According to HISS, a neutral N interstitial in tetragonal In₅PdCa (No. 123) (simulation box of 28 atoms) has a density of states within about 0.4 eV of the Fermi level of 0.303 states/eV per atom.

At the HSE06 level, Ca replacing La (13-fold site) in orthorhombic AgRhLa₂Mg₄ (No. 38) (1 out of 8) shows a density of states within about 0.4 eV of the Fermi level of 0.485 states/eV per atom.

At the r²SCAN level, W replacing Ta (site 1 of 2) in trigonal TiTa₂SiC₄ (No. 156) (1 out of 8) shows a density of states within about 0.4 eV of the Fermi level of 0.394 states/eV per atom.

According to PBEsol, As replacing Mo in A15 AlMo₃ (No. 223) (1 out of 24) has a density of states within about 0.4 eV of the Fermi level of 0.514 states/eV per atom.

According to r2SCAN+SOC, a neutral Cu vacancy defect (9-fold site) in orthorhombic Cu₃Sr₅ (No. 69) (simulation box of 32 atoms) has a density of states within about 0.4 eV of the Fermi level of 0.722 states/eV per atom.

According to HSE06, Sb replacing Ge (8-fold site) in orthorhombic Rh₄ScLa₂Ge₃ (No. 21) (1 out of 9) has a density of states within about 0.4 eV of the Fermi level of 0.415 states/eV per atom.

According to r²SCAN, N replacing O (4-fold site) in tetragonal Nb₂La₂O₅S₂ (No. 139) (20% N-doped) has a density of states within about 0.4 eV of the Fermi level of 0.252 states/eV per atom.

At the SG4 level, a neutral B interstitial in Y5Pd4Ga (P4/mmm) (40-atom cell) shows a density of states within about 0.4 eV of the Fermi level of 0.613 states/eV per atom.

According to HSE06, neutral antisite Ti on the Ir sublattice in orthorhombic IrTi₃ (No. 71) (simulation box of 36 atoms) has a density of states within about 0.4 eV of the Fermi level of 0.755 states/eV per atom.

According to r²SCAN, Sn replacing Si in A15 Cr₃Si (1 out of 8) has a density of states within about 0.4 eV of the Fermi level of 0.674 states/eV per atom.

At the GAM level, Ag substituting for Pt (14-fold site) in Pt3NiAl4 (P4/mmm) (1 in 12) shows a density of states within about 0.4 eV of the Fermi level of 0.366 states/eV per atom.

According to r²SCAN, Te replacing S (next to 1 Ag and 3 In) in orthorhombic InAgS₂ (No. 31) (1 out of 16) has a density of states within about 0.4 eV of the Fermi level of 0.052 states/eV per atom.

At the HSE06 level, Ag on a lattice site in Au (3.7% Ag-doped) shows a density of states within about 0.4 eV of the Fermi level of 0.246 states/eV per atom.

At the PBEsol level, tetragonal InCu₂Pd (No. 123) shows a density of states within about 0.4 eV of the Fermi level of 0.364 states/eV per atom.

At the r2SCAN+SOC level, neutral antisite Ir on the Ti sublattice in hexagonal Zn₃Ir₂Ti₃ (No. 189) (simulation box of 24 atoms) shows a density of states within about 0.4 eV of the Fermi level of 0.531 states/eV per atom.

According to HSE06, Ir replacing Co (10-fold site) in monoclinic Ni₂Co₂GeSi₃ (No. 6) (1 out of 8) has a density of states within about 0.4 eV of the Fermi level of 0.186 states/eV per atom.

According to HISS, a neutral Ag interstitial in CaPd2Ag4 (I4/mmm) (28-atom cell) has a density of states within about 0.4 eV of the Fermi level of 0.251 states/eV per atom.

According to r²SCAN, a neutral Ga self-interstitial in orthorhombic GaInNAs (No. 25) (simulation box of 32 atoms) has a density of states within about 0.4 eV of the Fermi level of 0.144 states/eV per atom.

According to r²SCAN, hexagonal CoW (No. 194) has a density of states within about 0.4 eV of the Fermi level of 0.839 states/eV per atom.

At the optB88-vdW level, tetragonal RuO₂ (No. 136) shows a density of states within about 0.4 eV of the Fermi level of 0.712 states/eV per atom.

At the LAK level, Ga substituting for Sb in La5Sb3 (P63/mcm) (1 in 12) shows a density of states within about 0.4 eV of the Fermi level of 0.960 states/eV per atom.

According to PBEsol, a neutral Rh vacancy in Ca2RhZn3 (R-3m) (24-atom cell) has a density of states within about 0.4 eV of the Fermi level of 0.565 states/eV per atom.

According to HISS+SOC, a neutral Al-on-Cu antisite in IrCuAl2 (Cmme) (32-atom cell) has a density of states within about 0.4 eV of the Fermi level of 0.160 states/eV per atom.

At the r2SCAN-L level, monoclinic SnAg₂Sb (No. 11) shows a density of states within about 0.4 eV of the Fermi level of 0.370 states/eV per atom.